We ran PET-OMat-S (machine-learned potential) on Mo2Ru3Co3 (space group Amm2) and found that its incompressibility is 249 GPa.
We ran HSE06 on Sr2ZrTaO6 (space group Fm-3m) and found that its incompressibility is 183 GPa.